Computed values

silicon (110) terminated by hydrogen on each top silicon atom, then given 3.2 more hydrogen atoms per nm², recoil ejection of H from the surface, momentum imparted along the outward normal to the topmost atom, H, held to the surface by 1 H-Si bond, 1.25 nm² surface cell at 0 K
functional: r²SCAN
remark: Bader's method divides the host's own bonds unreliably
mean Bader charge of the Si bonded to it (before the kick): 1.93 e

amorphous In-Zn-O with In:Zn = 1:3, O atom (bonded to 4 Zn; 3.01 Å from the defect) at interstitial H (charge -1; as H on metal; nearest metals Zn at 1.6 Å, Zn at 1.9 Å, In at 2.2 Å, Zn at 3.0 Å and Zn at 3.1 Å)
functional: HSE06 on r2SCAN geometries
remark: such values missed their lab check; a learned potential made the glass; usually not the lowest form at this charge
quadrupole coupling C_Q of ¹⁷O: -1.92 MHz

hexagonal Ti₂AlN [P6₃/mmc, #194], chlorine hopping between interstitial positions, at the highest saddle for 3D diffusion, Cl coordinated by 3 Ti and 3 Al, host N displaced off lattice sites
functional: r²SCAN
remark: rough, from a coarse k-mesh
relaxation volume: 20.0 Å³

TaCl5 adsorbed on bare rutile TiO2(110), coverage 0.87 per nm², reacted: split into TaCl4 (on O and Ti) and Cl (on Ti), 1 Ta-Cl bond opened
functional: r2SCAN+rVV10
remark: not checked against measurements; depends on the slab's thickness; other products may be lower
reactive adsorption energy from the gas (negative if exothermic): -2.65 eV

HfZrO4 [P-1], Be on Hf's site, an ordered alloy, in the growth that favours it most, with chemical potentials relative to the elements of -4.85 eV for Be and -9.21 eV for Hf
functional: r2SCAN with HSE06 band edges
remark: not checked against measurements
formation energy with Fermi level at valence band top (charge +2): 2.52 eV
formation energy with Fermi level at valence band top (charge +1): 3.52 eV
formation energy with Fermi level at valence band top (charge -2): 6.95 eV
formation energy with Fermi level in mid gap: 1.57 eV

cubic equiatomic iron-cobalt [Pm3̄m, #221], stretched along [111], otherwise unconstrained
functional: GGA-PBEsol
remark: this method missed its lab check; in PBEsol an instability sets in before the peak
ideal tensile strength (first peak of the true stress): 30.7 GPa
ratio of the ideal strength to the Young's modulus: 0.086

β-ZrF4(-111), ligand transfer F* + Al(C2H5)3 → C2H5* + AlF(C2H5)2, which hands C2H5 to a top Zr atom (originally bonded to 6 F), 1.80 nm² cell
functional: r2SCAN+rVV10
remark: this method missed its lab check on barriers; a higher saddle may lie on the way; a lower path may exist
activation barrier (from the adsorbed state): 0.33 eV
transition-state energy (relative to the separated reactants): -0.77 eV
reverse barrier (from the adsorbed products): 0.15 eV

alpha-quartz GeO2 [P3121], Al on Ge's site next to N on O's site, in its lowest form at each charge
functional: HSE
remark: the supercell may bias an open shell's anisotropy; not checked against measurements
change in formation energy at a hydrostatic volume change of -1.5% (charge 0): 35 meV
change in formation energy at a hydrostatic volume change of +1.5% (charge 0): -37 meV
change in formation energy at -2% biaxial strain in the (001) plane (charge 0): 75 meV
change in formation energy at +2% biaxial strain in the (001) plane (charge 0): -86 meV
change in formation energy at -1% strain under uniaxial stress along [100] in the most favourable orientation (charge 0): -9 meV
change in formation energy at +1% strain under uniaxial stress along [100] in the most favourable orientation (charge 0): -33 meV

Mn diffusion along the Σ27 (115)[1-10] symmetric tilt grain boundary in fcc Cu
functional: r²SCAN
remark: this method missed its lab check; may depend on the cell's width
activation energy in the easiest direction minus the bulk's: -0.36 eV
activation energy in the easiest direction minus the bulk's, plus the segregation energy: -0.65 eV

amorphous In-Ga-Zn oxide (In:Ga:Zn = 3:2:1), O atom (bonded to 2 In and 2 Zn; 2.65 Å from the defect) at an O vacancy (charge +2; the missing O was bonded to 3 In and 1 Zn; nearest metals In at 2.3 Å, In at 2.3 Å, Zn at 2.5 Å, In at 2.5 Å and Ga at 3.4 Å)
functional: LAK on r2SCAN geometries
remark: such values missed their lab check; a learned potential made the glass; includes a lasting rearrangement of the glass
quadrupole coupling C_Q of ¹⁷O: -1.99 MHz

monoclinic zirconium oxide, zirconium-site platinum (Pt_Zr), N↑ − N↓ equivalent to 0 μB at q = -2 and 1 μB at q = -3
functional: HSE
remark: one charge is never the lowest (negative U); the host also self-traps holes; such energies were too low in their lab check
vertical emission energy if radiative (hole capture at charge -3): 3.43 eV

α-cristobalite SiO₂(101) slab bearing 4.9 single silanols (≡Si-OH) per square nanometer of surface, band of the Si-O stretch of OH bonded to Si (mixed with the rock of CH3 bonded to C; motion of the slab's own bonds; the higher in wavenumber of 2 such; 2 modes per cell) at the reacting site after the step O-SiMe3* + ZnEt2 → O-ZnEt* + SiMe3Et (earlier: SiMe3(NMe2) binds at O-H and loses NMe2 as HNMe2), cell area 1.6 nm²
functional: GGA-PBEsol
remark: not checked against measurements; the product may have lower forms
infrared intensity (per cell, field normal to the surface): 26 km/mol